Computed values

* As2Au3KNa2 (R-3m): r²SCAN B_0 34 GPa
* HfZrC2 (P3m1): GGA-PBEsol DOS within ~0.4 eV of E_F 0.153 states/eV per atom
* AuV6 (R-3): GGA-PBEsol (remark: without LO-TO splitting) ω_max(Γ) 310 cm^-1
* Ge6Ta3V7 (P-62m), neutral vanadium monovacancy (8-fold site), 32 atoms/cell: r²SCAN average outward relaxation of the first-neighbor shell around the defect -0.072 Å, maximum atomic displacement in the host lattice 0.093 Å
* Al2In4N5P (P3m1), carbon on the nitrogen site (site 5 of 5), 1 in every 15 substituted: r²SCAN+D3(BJ)-ATM substitutional energy 2.73 eV
* CuRbTe3 (C2/c): r²SCAN+SOC E_form -0.44 eV/atom
* MgNiSc (Cmcm): r²SCAN average volume per atom 18.6 A^3/atom
* SnGe4Se3Te2 (P1), neutral Se-on-Ge antisite (site 1 of 4), 30-atom cell, from the pure elements: vdW-DF (remark: doubtful: it relaxed to a cell whose proportions differ from the given one's by over 8%) ΔE_f 1.29 eV
* C4Hf2TaV (R-3m), niobium on the hafnium site, 1 in every 8 substituted: MS-PBEl DOS within ~0.4 eV of E_F 0.333 states/eV per atom
* La2Ir2Cu (Immm), (100) surface, 8.6 Å film: optB88-vdW (remark: doubtful) DOS within ~0.2 eV of E_F 0.716 states/eV per atom
* Ag2MgSe3SnTe (Cm): r²SCAN effective mass of electrons 0.09 m0
* CaPdRhY (F-43m), neutral calcium monovacancy, 32-atom cell, chemical potentials of the pure elements: r²SCAN ΔE_f 2.71 eV
* MgPtSc (Pnma), (001)-oriented surface, film 8.3 angstroms in thickness: r²SCAN mean distance to the closest neighbouring atom 2.642 Å, film thickness measured between the outermost atomic centers 6.686 Å, minimum distance between any two atoms 2.590 Å
* 1T-Se2V (P-3m1): LDA magnetic moment per atom 0.21 μB per atom
* IrSiY (Pnma), (010)-oriented surface, film 4.2 angstroms in thickness: LDA DOS within ~0.2 eV of E_F 0.775 states/eV per atom
* Hg2ORb4 (C2/m), (010)-oriented surface, film 10.6 angstroms in thickness: BEEF-vdW DOS within ~0.2 eV of E_F 0.586 states/eV per atom